{"formula": "dissociation of H from adsorbed BHOC(CH3)(CHC(CH3)(O)), leaving BOC(CH3)(CHC(CH3)(O))* with H* also adsorbed, at Ru(10-15)", "xc": "rev-vdW-DF2", "remark": "not checked against measurements", "energy of reaction with all species adsorbed separately [eV]": -0.43}